DFT results

Formula & Space group & System & Method & Remark & Result \\
\hline
Y3NiAlS7 & P63 & - & DFT (PBE) & not the ground state & a 9.570 Å; D$_{calc}$ 3.946 g cm⁻³; average nearest-neighbor distance 2.430 Å \\
Mg$_{4}$WSiO$_{8}$ & P3m1 & - & PET-OMAD-S (machine-learned potential) & - & V/N 11.1 Å³ per atom \\
NbZr$_{2}$O$_{6}$ & I4/mmm & - & SevenNet-0 (machine-learned potential) & - & G$_{VRH}$ 80.45 GPa; Hill-averaged Young's modulus 214.1 GPa; c$_{11}$ 317.4 GPa; c$_{12}$ 206.8 GPa; c$_{13}$ 113.3 GPa; c$_{33}$ 393.6 GPa \\
Rb$_{4}$SnO$_{4}$ & P-1 & +2% uniaxial strain along [100] & AM05 & - & calculated energy band gap 2.21 eV \\
Zr2FePt3 & R-3m & +3.6% shear strain between [0001] and [1-100] & DFT (PBEsol) & - & mean density of states in a window of roughly ±0.2 eV centred on E$_{F}$ 1.005 states/eV per atom; spin polarisation in the vicinity of the Fermi level -39.81 %; maximum local spin moment 2.316 μ_B; strain energy per atom 4.694 meV atom⁻¹; tangential stress 2.713 GPa \\
PtNiSi2 & Pmc21 & -2.25% biaxial strain in the (001) plane, other dimensions held & RPBE & doubtful: it includes the strain energy of another functional's geometry & strain energy per atom 28.71 meV atom⁻¹ \\
GeSi$_{5}$ & P3m1 & - & DFT-LDA & - & formation enthalpy 0.01 eV/atom \\
CoAg & R-3m & at 12 GPa & DFT (PBE) & - & V/N 13.5 Å³ per atom \\